- bct Si (I4/mmm), uniaxial ε_[001] = +1.5%, ε⊥ = 0: SCC-DFTB (tight binding) calculated minimum direct band gap 0.911 eV [experiment: unstrained Si (phase not stated): smallest direct gap 3.4 eV (4 K)]
- Hg₃In₃As₂PSe₃ (Cm), (010)-plane biaxial strain: +4.5%: HSE06 atomic volume 30.1 Å³/atom
- ZrFe₅O₃ (P31m): PBEsol density 7.060 g cm⁻³, mean nearest-neighbour (NN) spacing 2.047 Å, unit-cell edge length a 4.842 Å, lattice parameter c 4.848 Å, Fe-site bond length averaged over the 3 nearest neighbours 2.136 Å
- Bi2P2Te4IBr3 (Cm): rVV10 bulk modulus K 24 GPa
- PtRh₃ (P4/mmm), using the PtAu₃ cell parameters: PBEsol product of resistivity and electron mean free path in the ab plane 4.218 10⁻¹⁶ Ω m², ρλ figure of merit for c-axis transport 5.960 10⁻¹⁶ Ω m²
- CsBaIrH6 (F-43m): AK13 (remark: doubtful) mh* (harmonic average over directions) 8.259 m₀
- InB₂N₃ (P3m1): r²SCAN (remark: without LO-TO splitting) highest phonon wavenumber at q = 0 (without LO–TO splitting) 1289 cm^-1
- MnCo₅Ni₂ (I4/mmm): HSE06 atomic volume 11.8 Å³/atom
- CoIr7 (Fm-3m): PBEsol electronic DOS in a window of about ±0.2 eV centered on the Fermi energy 1.194 states/eV per atom, spin polarisation of the electronic states near the Fermi level 16.45 %, highest spin moment of any atom 1.525 Bohr magnetons
- K2TeBr4I2 (I4/m): HSE06 bulk modulus K 8 GPa
- CsLiCu₂Br₄ (I222), +0.5% [100] uniaxial strain: MACE-MPA-0+D3(BJ) (machine-learned potential) atomic volume 31.4 Å³/atom
- Cd3HgS4 (R3m): r²SCAN atomic volume 25.5 Å³/atom
- CsRbSbF₅ (Amm2), (100)-plane biaxial strain: -1.6%: DSH calculated VBM–CBM gap 8.56 eV
- Sn2TiSe4Te2 (C2/m): rVV10 minimum distance from Te to its nearest neighbors 2.763 Å, largest Te–ligand distance in the first coordination shell 2.763 Å
- MgAl2GeN4 (I-42m), +1.5% biaxial strain in the (100) plane: PBEsol strain energy Es 3.675 meV per atom, mean in-plane stress (negative in compression) 3.501 GPa
- 3R-InSe, at 4.5 gigapascals: PET-OMat-S+D3(BJ) (machine-learned potential) frequency of the lowest Γ-point optical mode (negative values denote imaginary frequencies) 38.90 cm^-1